First-principles data

According to r²SCAN, Cs3La(AsO4)2 in P-3m1 has a mean net atomic charge of Cs from Bader analysis of 0.88 e, a mean net atomic charge of La from Bader analysis of 2.27 e, a mean net atomic charge of As from Bader analysis of 2.78 e and a mean net atomic charge of O from Bader analysis of -1.31 e.
At the r²SCAN level, In₃Zn₂Y₂ in Cmcm, No. 63 shows a DOS at EF of 0.26 per eV per atom.
At the r²SCAN level, AlCr₃B₄ in Pmmm, No. 47 shows an unscreened plasma frequency of 1.28 eV, a square root of the mean-square Fermi velocity of 1.74 ×10⁵ m/s, a ρλ of 57.1 ×10⁻¹⁶ Ω m², a smallest intraband plasma frequency of 0.37 eV, a ħω_p (max) of 1.56 eV and a product of bulk resistivity and mean free path (ρ0λ) along the optimal axis of 39.3 ×10⁻¹⁶ Ω m².
According to r²SCAN, Sn₃ZnIr₂Ca₂ in Cm, No. 8 has a partial DOS of Ca 3d states at EF per eV and Ca atom of 0.29, a partial DOS of Ir 5d states at EF per eV and Ir atom of 0.44, a partial DOS of Zn 3d states at EF per eV and Zn atom of 0.013, a partial DOS of Sn 5s states at EF per eV and Sn atom of 0.038 and a partial DOS of Sn 5p states at EF per eV and Sn atom of 0.38.
At the r2SCAN+rVV10 level, BaRb₆Cl₈ in Fm3̄m, No. 225 shows a dNN(Ba–Cl) of 3.04 Å and a dNN(Rb–Cl) of 3.29 Å.
At the r2SCAN+rVV10 level, PdBa₃As₄ in Immm, No. 71 shows a C11 of 84.3 GPa, a C12 of 24.9 GPa, a C13 of 32.8 GPa, a C22 of 90.5 GPa, a C23 of 42.8 GPa and a C33 of 80.9 GPa.
At the r2SCAN+rVV10 level, rock-salt EuS in Fm-3m shows a R(450 nm) of 15 %, a R(550 nm) of 14 %, a R(633 nm) of 14 % and a R(650 nm) of 15 %.
At the r2SCAN+U level, CuSc2(P2O7)2 in P21/c shows a magnetic moment at the Cu site of 0.73 μB.
According to r²SCAN, CaIrO3 in Pnma has a ρλ product along the least favorable axis of 41.8 ×10⁻¹⁶ Ω m² and a spin polarization of the current of -98 %.
According to r²SCAN, SnRh₃Sc₂ in P3̄m1, No. 164 has an average atomic basin volume of scandium from Bader analysis of 9.8 Å³, an average atomic basin volume of rhodium from Bader analysis of 20.4 Å³ and an average atomic basin volume of tin from Bader analysis of 17.7 Å³.
At the r²SCAN level, SnY₂Ge₂ in P4/mbm, No. 127 shows an average atomic basin volume of yttrium from Bader analysis of 16.8 Å³, an average atomic basin volume of tin from Bader analysis of 30.1 Å³ and an average atomic basin volume of germanium from Bader analysis of 26.2 Å³.
According to HSE, ZnHg₂Se₃ in Cc, No. 9 has a theoretical band gap of 0.57 eV.
At the r2SCAN+rVV10 level, LiFrSe in P4/nmm, No. 129 shows a dNN(Li–Se) of 2.68 Å and a dNN(Fr–Se) of 3.62 Å.
According to r²SCAN, Zn₂CuNi₆ in C2/m, No. 12 has an average atomic basin volume of nickel from Bader analysis of 11.2 Å³, an average atomic basin volume of copper from Bader analysis of 11.1 Å³ and an average atomic basin volume of zinc from Bader analysis of 10.6 Å³.
At the r²SCAN level, GaZn₄Au in Imma, No. 74 shows a partial DOS of Au 5d states at EF per eV and Au atom of 0.046, a partial DOS of Zn 3d states at EF per eV and Zn atom of 0.008, a partial DOS of Ga 4s states at EF per eV and Ga atom of 0.062 and a partial DOS of Ga 4p states at EF per eV and Ga atom of 0.46.
According to HSE, Al₂BaSi₂ in Cmcm, No. 63 has a theoretical band gap of 0.00 eV.
At the r2SCAN+rVV10 level, MnY₃K₄Te₈ in R3̄m, No. 166 shows a theoretical energy gap including spin-orbit interaction of 0.00 eV.
At the r²SCAN level, Nb₃Ta₂Hf in P4/mmm, No. 123 shows a R(450 nm) of 46 %, a R(550 nm) of 48 %, a R(633 nm) of 60 % and a R(650 nm) of 62 %.
At the HSE level, PuY₂Li₃Te₆ in C2/m, No. 12 shows a theoretical Eg^dir of 1.80 eV.
At the r²SCAN level, Ga₃Zn₂Mg₈ in Cmmm, No. 65 shows an E_f of -0.05 eV per atom.
According to r2SCAN+rVV10, C18H18N8NiO2 in P-1 has an electron effective mass in a direction tilted 2 degrees from the c axis of 4.9 m_0, an effective mass of electrons at an angle of 7° to [11̄0] of 17 m_0 and an effective mass of electrons at an angle of 20° to the normal of the (100) plane of 28 m_0.
At the r2SCAN+rVV10 level, GaPbBrCl₄ in C2/m, No. 12 shows an electric field gradient Vzz at Br of -18.3 ×10²¹ V/m², a bromine electric field gradient (EFG) asymmetry parameter of 0.40, a magnitude of e²qQ/h at the Br site of 137 MHz and a highest Br NQR frequency of 70.1 MHz.
At the r2SCAN+rVV10 level, TiK₂P₂ in Ibam, No. 72 shows a band gap pressure coefficient of -0.4 meV/GPa, a theoretical volumetric deformation potential of the energy gap of 0.01 eV, a theoretical V(∂Eg^dir/∂V) of 0.06 eV and an incompressibility K of 28.3 GPa.
At the r²SCAN level, Mo₃V in Fm3̄m, No. 225 shows a bulk modulus K of 258 GPa.